At the TASK level, Cd1 In2 P4 Sn1 [#121] shows an electron band mass of 0.11 m₀. According to DFT (PBEsol), Hg1 Mg1 Te2 [#31] has an electron band mass of 0.07 m₀. At the sX-LDA level, Cl2 I4 Rb2 Zr1 [#12] (remark: doubtful) shows an electron band mass of 1.51 m₀. At the rev-vdW-DF2 level, In1 Se3 Y1 [#160] shows an electron band mass of 0.16 m₀. According to DFT-LDA, As1 Be2 P3 Si2 [#5] has an electron band mass of 0.32 m₀. At the r2SCAN meta-GGA level, CsMnBiCl6 [P312] shows an electron band mass of 1.27 m₀. According to HISS, Be2 P2 Ra1 [#139] has an electron band mass of 0.34 m₀. At the r2SCAN meta-GGA level, Br5 Fr2 Nb1 Se1 [#107] shows an electron band mass of 1.72 m₀. According to HSE06 hybrid DFT, Bi1 Ca1 Na3 Sb2 Sr2 [#38] has an electron band mass of 0.14 m₀. At the DFT (PBEsol) level, Ge1 O8 Si2 Sn1 [#1] shows an electron band mass of 0.63 m₀. According to rVV10, Rb2PdBrCl2I [Amm2] has an electron band mass of 0.73 m₀. At the rVV10 level, Hf2 S1 Se3 [#31] shows an electron band mass of 0.50 m₀. According to HISS, a sheet of BSe [R3m] (4 layers) has an electron band mass of 0.29 m₀. At the r2SCAN meta-GGA level, Bi1 Ga1 Te2 [#166] shows an electron band mass of 0.15 m₀. According to r²SCAN+D3(BJ), a 2D form of gallium(II) sulfide [#12] (3 layers) has an electron band mass of 0.30 m₀. At the WC level, CsTlO2 [R-3m] shows an electron band mass of 0.28 m₀.